Simulation summary

Compound; Space group; Case; expt.; Theory; Remark; Result
CdGeO3; C2/c; -; -; hybrid DFT (HSE06); -; computed band gap 3.27 eV
trigonal BiK₃As₆Se₁₂; P3̄, No. 147; -; -; r2SCAN+rVV10; -; volume 28.5 Å³/atom
TiGe2O6; P42/mnm; -; -; HSEsol; -; volume 9.4 Å³/atom
Mg2Al4Si5O18; Cccm; -; Mg2Al4Si5O18 (cordierite): bulk modulus = 117 GPa (ceramic, derived from measured Young's and shear moduli, 97% dense, resonance); DFT (r2SCAN); -; bulk modulus 133 GPa
BeTe; F-43m; -; -; a model fitted to full electron-phonon transport (PBEsol, on bands fitted to HSE06's, with spin-orbit coupling); -; best power factor with holes, as a mean over directions, by a model fitted to full matrix elements 27 μW/(cm K²)
orthorhombic Ba₂Al₂O₅ (barium aluminum oxide); Pbca, No. 61; temperature: 300; -; DFT-PBEsol; -; "lattice thermal conductivity in its best direction at 300 K by the Boltzmann equation in PBEsol 1.83 W/(m K); mean lattice thermal conductivity with one isotope of each element at 300 K by the Boltzmann equation in PBEsol 1.42 W/(m K); share of the heat-carrying phonons' scattering that is by four-phonon collisions at 300 K by the Boltzmann equation in PBEsol 13.2 %; free path beyond which half of the heat is carried at 300 K by the Boltzmann equation in PBEsol 9.0 nm; lattice thermal conductivity along a at 300 K by the Boltzmann equation in PBEsol 1.83 W/(m K); lattice thermal conductivity along b at 300 K by the Boltzmann equation in PBEsol 0.81 W/(m K)"
AgIn3; R-3m; -; -; DFT (r2SCAN); -; "density 7.95 g/cm³; energy above competing phases 59 meV/atom; cohesive energy 2.51 eV/atom; states at Fermi level 0.34 per eV per atom"
monoclinic Ca₃Mn₂WO₉ (calcium manganese tungsten oxide); P2₁/c, No. 14; -; -; r2SCAN+U; -; "energy above competing phases 25 meV/atom; states at Fermi level 0.03 per eV per atom"
tetragonal AgAlSnSe₄ (silver aluminum tin selenide); I4̄, No. 82; -; -; r2SCAN+rVV10; -; bulk modulus 35 GPa
tetragonal Fe-Ni-Al compound Fe₄Ni₁₅Al; P4/mmm, No. 123; -; -; r2SCAN, with independent particles; -; "film's extinction coefficient k at 193 nm 1.73; film's refractive index n at 193 nm 1.52; thickness for an optical density of 3 at 193 nm 63 nm"
Nd2CoPtO6; P21/c; -; -; r2SCAN+U; -; bulk modulus 180 GPa
orthorhombic SmIrSb (samarium iridium antimonide); Pnma, No. 62; -; -; r2SCAN, for the best-conducting or the mean polarisation; above a zero of ε1 at 1.55 eV that is too damped to count; energy of the lowest plasmon for the best-conducting or the mean polarisation 16.55 eV
orthorhombic Tm₃Fe₂Ge₃ (thulium iron germanide); Cmcm, No. 63; -; -; DFT (r2SCAN); -; energy of formation -0.66 eV/atom
tetragonal Cu₃AsO₄; I4̄2m, No. 121; -; -; DFT (r2SCAN); -; net moment 0.00 μB/atom
monoclinic ScNb₄C₄ (scandium niobium carbide); C2/m, No. 12; -; -; DFT (r2SCAN); -; bulk modulus 227 GPa
Cd3Te2S; Imm2; -; -; hybrid DFT (HSE06); -; computed least direct gap 1.42 eV